compound	case	functional	remark	result
gas-phase reaction Ge(OtBu)4 + H2O → Ge(OH)(OtBu)3 + tBuOH	-	ωB97M-V//PBE0-D3(BJ)	not checked against measurements	reaction enthalpy at 298 K 10.7 kJ/mol; Gibbs energy of reaction at 298 K and 1 bar -6 kJ/mol; Gibbs energy of reaction at 500 K and 1 bar -20 kJ/mol; Gibbs energy of reaction at 700 K and 1 bar -34 kJ/mol
amorphous form of InGaZnO4	O atom (bonded to 1 In, 2 Ga and 1 Zn; 3.96 Å from the defect) at interstitial H (charge -1; as H on metal; nearest metals Ga at 1.9 Å, In at 1.9 Å, Ga at 3.2 Å, Ga at 3.2 Å and Ga at 3.4 Å)	LAK on r2SCAN geometries	such values missed their lab check; a learned potential made the glass; usually not the lowest form at this charge; includes a lasting rearrangement of the glass	quadrupole coupling C_Q of ¹⁷O -2.20 MHz